First-principles data

We ran HSE06+D3 on Hg₃B₂F₈S₂ [I-4, tetragonal] and found that its magnetic moment per atom is 0.0 μB per atom.

We ran r2SCAN+U on MgO [I4/m, tetragonal] and found that its magnetic moment per atom is 0.0 μB per atom.

When CsH₃SSe [P2₁/m, monoclinic] is calculated with HSE, the magnetic moment per atom is 0.0 μB per atom.

We ran r2SCAN+rVV10 on Sn3GeSe4 [Pm] and found that its magnetic moment per atom is 0.0 μB per atom.

We ran r²SCAN on NiMgLi₈ [P4/nmm, tetragonal] and found that its magnetic moment per atom is 0.0 μB per atom.

We ran r²SCAN on Mg2SiO4 [Fd-3m] and found that its magnetic moment per atom is 0.0 μB per atom.

When DyICl2 [C2/m] is calculated with optB86b-vdW (remark: 4f moments left out), the magnetic moment per atom is 0.0 μB per atom.

When Bi₂Tc₆Zr₈SrBa [Pmma, orthorhombic] is calculated with r²SCAN, the magnetic moment per atom is 0.0 μB per atom.

When Hf₃ThBa₄O₁₂ [P4/mnc, tetragonal] is calculated with HSE, the magnetic moment per atom is 0.0 μB per atom.

We ran r2SCAN+rVV10 on Pb₃Rh₄La₂ [Cmce, orthorhombic] and found that its magnetic moment per atom is 0.0 μB per atom.

We ran r²SCAN on NiSi₂B₂₉As₃₁ [Cm, monoclinic] and found that its magnetic moment per atom is 0.0 μB per atom.

We ran r2SCAN+rVV10 on RbNa2Th2Mg4P4N2F [I4/mmm] and found that its magnetic moment per atom is 0.0 μB per atom.

We ran r²SCAN on Cu₂GeO₃ [Pma2, orthorhombic] and found that its magnetic moment per atom is 0.0 μB per atom.

When NiZrSiTe [P4/nmm, tetragonal] is calculated with r²SCAN, the magnetic moment per atom is 0.0 μB per atom.

When Re₃W₃InS₈ [R3, rhombohedral] is calculated with r2SCAN+rVV10, the magnetic moment per atom is 0.0 μB per atom.

When La₄Ge₄O₅N₆ [P2₁3, cubic] is calculated with GGA-PBEsol, the magnetic moment per atom is 0.0 μB per atom.

We ran r2SCAN+rVV10 on BiKS₂ [Fd-3m, cubic] and found that its magnetic moment per atom is 0.0 μB per atom.

When ilmenite TiCdO₃ is calculated with r²SCAN, the magnetic moment per atom is 0.0 μB per atom.

When InCuSe₂ [C2/c, monoclinic] is calculated with r2SCAN+rVV10, the magnetic moment per atom is 0.0 μB per atom.

When AgBe2GaTe4 [I-4] is calculated with HSE06+D3, the magnetic moment per atom is 0.0 μB per atom.

When NbAu2 [P6/mmm] is calculated with BEEF-vdW, the magnetic moment per atom is 0.0 μB per atom.

We ran r²SCAN on GaPtHf [F-43m, cubic] and found that its magnetic moment per atom is 0.2 μB per atom.

When Hf2GaAl [Amm2] is calculated with r²SCAN, the magnetic moment per atom is 0.0 μB per atom.

When La₂Ba₂Si₂O₉ [P2₁/c, monoclinic] is calculated with r²SCAN, the magnetic moment per atom is 0.0 μB per atom.

We ran HSE on Ga₂₇As₂₅N₂ [P1, triclinic] and found that its magnetic moment per atom is 0.0 μB per atom.

When NdOsGeSi2 [I4mm] is calculated with r²SCAN (remark: 4f moments left out), the magnetic moment per atom is 0.0 μB per atom.

When Ca(BF4)2 [P4/nnc] is calculated with r²SCAN, the magnetic moment per atom is 0.0 μB per atom.

We ran r²SCAN on Zr₃O [R-3, rhombohedral] and found that its magnetic moment per atom is 0.0 μB per atom.

When cotunnite-type SnCl₂ is calculated with r2SCAN+rVV10, the magnetic moment per atom is 0.0 μB per atom.

We ran r²SCAN on Bi₃Ni [Pnma, orthorhombic] and found that its magnetic moment per atom is 0.0 μB per atom.

We ran r2SCAN+rVV10 on AgLaTe₂ [P-42₁m, tetragonal] and found that its magnetic moment per atom is 0.0 μB per atom.

We ran r²SCAN on Ba₈V₁₅ReO₆₄Se₈ [Pm, monoclinic] (remark: the magnetic order is undecided) and found that its magnetic moment per atom is 0.0 μB per atom.